RbAsH2 in Imm2 was studied in PBEsol, where its lowest optical phonon at the zone centre (negative if imaginary) equals 65.45 cm⁻¹, its mean electronic relative permittivity equals 3.644 and its long-wavelength refractive index (mean over directions) equals 1.909. Within rev-vdW-DF2, HfSTe in C2/m is found to have a density of states within about 0.2 eV of the Fermi level of 0.137 states/eV per atom. Within LDA, CoPdSn4 in P4/mmm is found to have a volume of 20.1 Å³ per atom. Within PBEsol, Ca2HfS4 in I4/mmm is found to have a formation energy of -1.73 eV per atom. Within PET-OMAD-S (machine-learned potential), ordered PbS0.5Se0.5 in C2/m (-1% biaxial strain in the (001) plane) (remark: without LO-TO splitting) is found to have a highest zone-center phonon of 198 cm⁻¹. LaRhGe3 in I4mm was studied in PBEsol, where its lowest optical phonon at the zone centre (negative if imaginary) equals 103.3 cm⁻¹. CoSi2 in P4/mmm was studied in rVV10, where its density of states within about 0.2 eV of the Fermi level equals 0.579 states/eV per atom, its mean Fermi velocity equals 2.943 10⁵ m/s, its spin polarisation near the Fermi level equals -41.21 % and its largest spin moment on one atom equals 0.227 μB. Ag2CuTaTe4 in P-42m (at 6 GPa) was studied in HSE06, where its computed smallest direct gap equals 2.031 eV. Within LDA, Hg4Zn4Se3S5 in P1 is found to have an electron effective mass of 0.04 electron masses. Within vdW-DF3-opt1, Ir2PtNiAl2 in P4mm is found to have a density of states within about 0.4 eV of the Fermi level of 0.780 states/eV per atom. NaMgBi in F-43m was studied in PBEsol, where its longitudinal speed of sound in a polycrystal equals 3.303 km/s, its transverse speed of sound in a polycrystal equals 1.893 km/s and its elastic Debye temperature equals 202.9 K. Within HSE06, ScN in P-6m2 is found to have a lowest optical phonon at the zone centre (negative if imaginary) of 82.49 cm⁻¹. Within AM05, HfRuFeGe in F-43m is found to have a density of states within about 0.4 eV of the Fermi level of 0.317 states/eV per atom. chalcopyrite CdSnSb2 was studied in PET-OMAD-S (machine-learned potential), where its formation energy equals 0.00 eV per atom. Within r2SCAN, BaCdS2 in R-3m is found to have a computed smallest direct gap of 2.945 eV. Fr2ZnF5 in P4/mmm (+1% uniaxial strain along [110]) was studied in r2SCAN, where its lowest optical phonon at the zone centre (negative if imaginary) equals 43.56 cm⁻¹. MgSO4 in I41/amd was studied in r2SCAN, where its density equals 3.314 g/cm³, its mean distance to the nearest neighbour equals 1.588 Å, its lattice constant a equals 6.511 Å, its lattice constant c equals 5.691 Å and its mean distance from the Mg site to its 8 nearest neighbours equals 2.208 Å. Experimentally, MgSO4 (orthorhombic) has a density of 2.908 g/cm³ (calculated from unit cell, X-ray). hcp Ar in P63/mmc (at 4 GPa) was studied in r2SCAN+D3(BJ) (remark: doubtful: two programs disagree under rVV10), where its lowest optical phonon at the zone centre (negative if imaginary) equals 71.90 cm⁻¹. Within PBEsol, Zr2VC2N in I4/mmm is found to have a formation energy of -0.90 eV per atom. Sr2WO5 in C2/c (+2.4% biaxial strain in the (001) plane) was studied in HSE06, where its volume equals 15.3 Å³ per atom. SnO in Pmn21 (+1.2% shear strain between [100] and [001]) was studied in rVV10 (remark: without LO-TO splitting), where its highest zone-center phonon equals 460 cm⁻¹. Within MACE-MPA-0 (machine-learned potential), Pt2CuAl in Pmmm is found to have a volume of 14.1 Å³ per atom. Fr2KScI6 in Fm-3m was studied in PBEsol, where its bulk modulus equals 13 GPa. CsAg2Bi in Pmmn (on the lattice of CsNa2Bi) was studied in HSE06, where its computed band gap equals 0.00 eV.